First-principles data

According to vdW-DF-cx, the (100) facet of MgSrBaAs2 (Cmc2_1, No. 36) (9.0 Å thick film) has a VBM depth below vacuum of 3.06 eV.